Calculated properties

Crystal	Symmetry	System	Functional	Result
Cu-Zn-Ga compound CuZn3Ga	Cmcm, #63	(010) slab, 17.2-Å-thick slab	r²SCAN	⟨dNN⟩ 2.513 Å; film thickness t from the outermost nuclear positions 15.56 Å; shortest interatomic distance d_min 2.451 Å
Sr-La-Au compound SrLaAu3	Cmcm, #63	(001) slab, 6.9-Å-thick slab	r2SCAN+rVV10	average DOS within approximately ±0.2 eV of the Fermi level 0.732 states/eV per atom